Simulation summary

Formula & Symmetry & System & Theory & Remark & Result \\
\hline
zinc blende SiGe & - & silicon vacancy ($\mathrm{V_{Si}}$), an ordered alloy, charge -1, spin 3/2, about Td symmetry, nucleus: Si with 4 Ge at 2.40 to 2.41 Å, 6.17 Å from the atom with the most spin, mean of 12 alike & HSE & the isotropic part lacks core polarization & ²⁹Si Fermi contact term -3.44 MHz; anisotropic ²⁹Si hyperfine constant b (A∥ = a + 2b) -0.73 MHz \\
Cl substituting for Ti at the coincidence interface of C54 TiSi2(001) with bcc Ta(110) & - & solute areal density 1/(1.18 nm²), lattice-matched with 6:15 surface cells at a relative rotation of 10.7°, Ta lattice strained 1.6% and 0.2%, lattice parameters ordered a < b < c & r²SCAN & this method missed its lab check; an idealized interface, with no sites tried inside the Ta; the conductor would break within itself first & Rice-Wang strengthening energy per solute atom (positive = strengthening, negative = embrittling), solute remaining on the Ta surface -3.92 eV; change in ideal work of separation per area, solute remaining on the Ta surface -0.53 J m-2 \\
an α-In2Se3-type monolayer of In2Se3 & - & in a form with sixfold metals and the middle anion moved along a lattice vector, on the polar form's lattice & GGA-PBEsol & not checked against measurements & relative energy with respect to the polar structure 1.00 meV per 5-atom cell \\
amorphous HfO2 with 6.7 OH per nm² & - & surface Hf atom (bonded to 6 O, and to S of the adsorbate; 3.3 Å below the adsorbate-free surface's top heavy atom) beside intact adsorbed H2S, coverage 0.84 per nm² & PBEsol ΔSCF on r2SCAN+rVV10 geometries & its lab check passed, but had no case like this; one small patch, and a learned potential made the glass; its calibration, in a metal, may not carry over; less sure for a transition metal in a compound & BE(Hf 4f7/2) relative to E$_{vac}$ of the surface prior to adsorption (single-line experimental calibration) 20.41 eV \\
the reaction CH2CH2OH* → CH2CHOH* + H* on Ru(0001) & - & - & harmonic transition-state theory on r2SCAN+rVV10//rev-vdW-DF2 & the same calculation in rev-vdW-DF2 missed its lab check on barriers & 200 °C forward rate constant, log10(k/s⁻¹) 9.8; 300 °C forward rate constant, log10(k/s⁻¹) 10.3; 400 °C forward rate constant, log10(k/s⁻¹) 10.7; log10 of the reverse rate coefficient in s⁻¹ per surface site at 300 °C, for unit coverages of the reacting species 5.3 \\
clean RuAl(110) surface & - & surface Ru atom (bonded to H, 6 Al and 4 Ru; 0.1 Å above the adsorbate-free surface's top heavy atom) beside intact adsorbed SiH3(NEt2), θ = 1.00 nm⁻² & RPBE ΔSCF on r2SCAN+rVV10 geometries & its lab check passed, but had no case like this; at best metastable, as a reacted form is lower & Ru 3d5/2 binding energy shift relative to the substrate peak -0.04 eV \\
Ir(EtCp)(cod) adsorbed on Si-terminated IrSi(011) (axes b < a < c) & - & cod: 1,5-cyclooctadiene & RPBE//rev-vdW-DF2 & the same calculation in rev-vdW-DF2 missed its lab check & ΔE$_{ads}$ (negative for stable adsorption) 0.66 eV; formation energy with Ir(s), CH$_4$(g) and H$_2$(g) as reference states 18.35 eV \\
amorphous Ga-Zn oxide (Ga:Zn = 5:1) & - & Ga atom (bonded to 4 O; to 5 O without the defect; 2.22 Å from the defect) at an O vacancy holding two H (charge +2; as one H on metal and a hydroxyl; the missing O was bonded to 3 Ga; nearest metals Ga at 1.8 Å, Ga at 1.9 Å, Ga at 2.2 Å, Ga at 3.4 Å and Ga at 3.7 Å) & LAK on r2SCAN geometries & such values missed their lab check; a learned potential made the glass & ⁷¹Ga quadrupole coupling C_Q (eQV_zz/h) 23.3 MHz \\
4H-SiC & - & carbon-silicon pair ($\mathrm{C_{i}}$–$\mathrm{Si_{C}}$), 4H polytype, charge 0, on the C site with 4 Si at 1.89 Å, atom: C with 4 Si at 1.90 to 1.92 Å, 3.3 Å from the defect & HSE06 ΔSCF on r2SCAN geometries & such values missed their lab check & C 1s binding energy shift with respect to the corresponding site in the pristine bulk 0.27 eV; C 1s XPS chemical shift vs. the mean of all carbon sites in the defect-free crystal 0.30 eV \\
gas-phase dissociative ionization e⁻ + MoOCl(OtBu) → MoOCl⁺ + OtBu + 2 e⁻ & - & - & PBE0-D3(BJ)//ωB97X-D3(BJ) & not checked against measurements & thermodynamic threshold energy at 0 K 12.47 eV \\
O_i point defect near the interface of a-HfO$_2$ on a-In$_3$GaZn$_2$O$_8$ & - & 5.8 Å into the amorphous In3GaZn2O8 from interface 2, bonded to 1 O at charge +2, bonded to 1 Ga + 2 In + 1 Zn at charge -2 & HISS & one site in one model; the defect moves or rebonds away from this site; not converged with the cell's size; the same calculation in HSE06 missed its lab check & effective correlation energy U_eff at charge state 0 1.29 eV; effective correlation energy U_eff at charge state -1 -0.69 eV \\
GeSi$_3$ & P$\bar{4}$m2 & tantalum interstitial ($\mathrm{Ta_{i}}$), alloy with ordered site occupancies & G₀W₀@r2SCAN + r2SCAN relaxation energies & a lower state may be missing; spin-orbit coupling matters here, and is left out; less sure for a partly filled d or f shell; not converged with the cell's size; not checked against measurements & (0/+1) defect level above the top of the valence band 0.54 eV \\
the gas-phase ion-pair formation e⁻ + CF3CH2I → CF3CH2⁺ (rearranged) + I⁻ + e⁻ & - & parent molecule: 1,1,1-trifluoro-2-iodoethane & PBE0-D3(BJ)//ωB97X-D3(BJ) & not checked against measurements & thermodynamic threshold energy at 0 K 8.26 eV \\
reaction of AlCl* with H* forming Al* and HCl* on Al/Sc-terminated Al$_3$Sc(111) & - & - & optB88-vdW//rev-vdW-DF2 & this method puts whole depositions too far uphill & surface reaction energy ΔE, each adsorbate in its own cell 1.78 eV \\
layered hexagonal Al$_{0.75}$Sc$_{0.25}$N alloyed with Lu (2.08% of the cation sublattice), flat layers imposed & - & zero external stress, random alloy modelled by one Al$_{35}$Sc$_{12}$LuN$_{48}$ SQS & r²SCAN & not checked against measurements & energy relative to the wurtzite phase 123.6 meV per formula unit \\
aqueous conversion of [In(C2HO4)(H2O)6]²⁺ (capped trigonal prismatic, singlet, ligand bound by 1 carboxyl O, protonated at carboxyl O) to [In(C2HO4)(H2O)4]²⁺ (octahedral, singlet, ligand bound by 2 carboxyl O, protonated at carboxyl O) & - & balanced by liquid water; ligand, in any protonation state: oxalate & ωB97M-V/SMD//B3LYP-D4 with 12 explicit outer waters and a learned potential's vibrations & not checked against measurements; unsure by about 10 kJ/mol & standard Gibbs energy change at 25 °C 2.0 kJ mol⁻¹ \\
phosphosilicate glass (PSG) with P:Si = 1:8 (Si$_{32}$P$_4$O$_{74}$ model) & - & reaction Si-O + NH3 → Si-NH2 + H-O of one molecule with one Si-O bond, representative scissile bond of 1.6 Å, attacked Si center 4-fold coordinated by O, departing O 2-fold by Si with a bond angle of 161° & r2SCAN+rVV10 & barely checked against measurements; the glass is a bond-switching model; probably about 0.2 eV too low, to judge by coupled cluster on molecules; the attacked bond doesn't fully break & E$_{TS}$ (vs. free gas + empty glass) 1.95 eV; E$_a$ (from the molecule's lowest state next to the bond) 2.38 eV \\
initially bare (110) surface of rutile SnO$_2$ after exchanging 7.0 oxygen atoms per square nanometer for 2 chlorine atoms apiece & - & surface area of 1.29 nm² per cell & r2SCAN+rVV10 & a rebuilt layer, which a real surface needn't reach; from a provisional projection; sensitive to the slab's thickness & mean ICOHP per Cl-Sn bond, added Cl with 1 Sn neighbors -5.64 eV; mean chlorine–tin bond order (ICOBI) for added chlorine bound to 1 Sn 0.78 \\
low quartz (SiO$_2$) & - & oxygen-hafnium pair ($\mathrm{O_{i}}$–$\mathrm{Hf_{Si}}$), charge -2, atom: O with 1 Si at 1.70 Å and 1 Hf at 2.01 Å, part of the defect & r2SCAN ΔSCF & such values missed their lab check & O 1s core-level binding energy shift from the defect-free crystal -4.40 eV; initial-state term of ΔE$_B$(O 1s) (defective minus perfect crystal) -3.49 eV; screening contribution to the O 1s binding-energy shift with respect to the pristine crystal -0.91 eV \\
hydrogen-free a-SiOC containing 9 at.% carbon (Si$_{42}$C$_{10}$O$_{64}$ cell) & - & reaction Si-C + H2O → Si-OH + H-C of one molecule with one Si-C bond, at one 2.05 Å Si–C bond selected for a low transition-state energy, attacked Si coordinated by 2 O and 2 C, leaving C by 4 Si at 100°, 101° and 113° to that bond & rev-vdW-DF2 on r2SCAN+rVV10 geometries & barely checked against measurements; the glass is a bond-switching model; probably about 0.2 eV too low, to judge by coupled cluster on molecules & E$_{TS}$ (vs. free gas + empty glass) 0.41 eV; E$_a$ (from the molecule's lowest state next to the bond) 0.80 eV \\
dangling bond of Ge3≡Ge• type near the Ge(001)/Al$_2$O$_3$ interface & - & 0.6 Å into the Ge from interface 2, the lower (001) face of Ge against Al2O3, total charge +1, reaction: Ge-H + H in a bond of the channel → bare Ge + H2 & HISS & one path at one site in one model; an end point may not be fully relaxed; the path dips below its start; the reactants have a lower arrangement; not checked against measurements & E$_{rel}$ of the initial state (ref. neutral DB alone, H$_2$(g) and one hole at the Ge VB edge) 0.21 eV \\
gas-phase dissociative electron attachment e⁻ + BCl2(NMe2) → BCl2⁻ + NMe2 & - & - & CCSD(T)//ωB97X-D3(BJ) & not checked against measurements & thermodynamic threshold energy at 0 K 3.97 eV \\
Ga-Zn-O in the amorphous phase (Ga:Zn at. ratio 2:1) & - & Zn atom (bonded to 4 O; 3.63 Å from the defect) at an O vacancy (charge 0; the missing O was bonded to 3 Ga; nearest metals Ga at 1.6 Å, Ga at 1.7 Å, Ga at 2.4 Å, Ga at 2.8 Å and Zn at 3.1 Å) & r²SCAN & such values missed their lab check; a learned potential made the glass; includes a lasting rearrangement of the glass & C_Q(⁶⁷Zn) 24.9 MHz; quadrupolar asymmetry 0.70 \\
bare Ir(111) & - & F atom (bonded to Ir of the surface; one of 2 alike) of reacted XeF2 (split into Xe (on Ir) and 2 × F (on Ir)), coverage 0.98 per nm² & RPBE ΔSCF on r2SCAN+rVV10 geometries & its lab check passed, but had no case like this; other products may be lower & binding energy E$_b$ of the fluorine 1s level with respect to the Fermi energy after calibration to one experimental line 681.96 eV \\